TiMoBe4C4 (space group P63/mmc) by r2SCAN meta-GGA → bulk modulus 255 GPa
MnBe (space group No. 194) by r2SCAN meta-GGA → density 4.93 g/cm³, energy above competing phases 128 meV/atom, cohesive energy 3.56 eV/atom, states at Fermi level 0.18 per eV per atom